Computed values

We ran PBEsol on diffusion of the interstitial O along the (114)[1-10] symmetric tilt grain boundary in C11b MoSi2 (remark: not checked against measurements) and found that its [1-10] migration barrier is 1.59 eV, its [22-1] migration barrier is 1.84 eV, its excess migration barrier over bulk for the easiest direction is 0.72 eV and its migration barrier in the easiest direction minus the bulk's, plus the segregation energy is -1.76 eV.
When vacancy-mediated migration of palladium in molybdenum monocarbide (space group P-6m2) (on C's site, paired with a vacancy of C) is calculated with optB86b-vdW on r2SCAN geometries (remark: not checked against measurements; an upper bound; activation energies built on it missed their lab check), the in-plane migration barrier, (001) plane is 2.83 eV, the upper-bound activation energy for migration in three dimensions is 4.44 eV and the peak energy of the highest impurity–vacancy exchange step, measured from the most strongly bound impurity–vacancy pair is 1.43 eV.